Simulation summary

Within LAK on r²SCAN geometries, an O atom (bonded to 2 In and 1 Ga; to 2 In, 1 Ga and 1 Zn without the defect; 1.80 Å from the defect) at interstitial H (charge -1; as a hydroxyl; nearest metals Zn at 2.4 Å, Ga at 2.4 Å, Ga at 2.5 Å, Ga at 2.7 Å and In at 2.9 Å) in amorphous indium gallium zinc oxide with an atomic ratio of In:Ga:Zn = 3:2:1 (remark: such values missed their lab check; a learned potential made the glass; metals trap two of the electrons, and in HSE06 such forms are almost never as stable as charge +1; includes a lasting rearrangement of the glass) is found to have a C_Q(¹⁷O) of -3.59 MHz. monoclinic (P21/c) Hf0.25Zr0.75O2 with Ca on 6.25% of the cation sites and compensating vacancies on 3.12% of the O sites (stress-free, one quasi-random Zr23Hf7Ca2O62 cell) was studied in r²SCAN+rVV10 (remark: not checked against measurements), where its smallest pseudocubic lattice constant equals 5.134 Å, its intermediate pseudocubic lattice parameter equals 5.233 Å and its longest pseudocubic lattice parameter equals 5.299 Å.